Crystal	Symmetry	System	Theory	Adsorption energy of H by RPBE [eV]	Adsorption energy of CO by RPBE [eV]	Adsorption energy of H less that of CO by RPBE [eV]
Ni₂TiMg₂	I4/mmm	(0 0 1) face	RPBE	-0.01	-0.53	0.52